{"formula": "Hf3CN2", "sg": "Immm", "case": "(001) surface, 14.5 Å film", "xc": "r2SCAN", "vacuum work function [eV]": 2.8}
{"formula": "LaAg2Mg", "case": "(110) film, about 10 Å thick (on the ordered crystal's own axes), with Pb for the outermost La", "xc": "RPBE", "vacuum work function [eV]": 3.4}
{"formula": "PtHfGe2", "sg": "No. 31", "case": "(100) facet, 7.7 Å film", "xc": "PBEsol", "vacuum work function [eV]": 4.4}
{"formula": "Ta3Ga2", "sg": "P4/mbm", "case": "(100) surface, 3.4 Å film", "xc": "PBEsol", "vacuum work function [eV]": 4.5}
{"formula": "TaNbN2", "sg": "P-6m2", "case": "(11-20) surface, 7.4 Å film", "xc": "PBE", "vacuum work function [eV]": 4.1}
{"formula": "CuNiCo", "sg": "No. 156", "case": "(11-20) facet, 3.7 Å film", "xc": "PBEsol", "vacuum work function [eV]": 4.5}
{"formula": "C", "case": "sheet", "xc": "PBE0", "vacuum work function [eV]": 4.3}
{"formula": "NiCoGeSi", "sg": "No. 99", "case": "(110) facet, 8.9 Å film", "xc": "optB88-vdW", "vacuum work function [eV]": 4.7}
{"formula": "BiAgPCl", "sg": "No. 160", "case": "sheet, 3 layers", "xc": "PBEsol+D3", "remark": "doubtful", "vacuum work function [eV]": 3.6}
{"formula": "Al4CuRu", "sg": "No. 166", "case": "(11-20) facet, 8.2 Å film", "xc": "PBEsol", "vacuum work function [eV]": 4.5}
{"formula": "In", "case": "(10-11) film, about 12 Å thick, with Sn for the outermost In", "xc": "PBE", "vacuum work function [eV]": 4.1}
{"formula": "TiNbB2", "sg": "Pmn21", "case": "(100) surface, 9.3 Å film", "xc": "PBE", "vacuum work function [eV]": 3.9}